Simulation summary

compound; method; interfacial work of separation [J/m2]; minimum interfacial distance [Å]; interfacial dipole shift [eV]
ScAl3C3(0001) (P63/mmc) on a MgF2(110) (P42/mnm) substrate; r2SCAN+rVV10; 1.52; 2.22; -2.53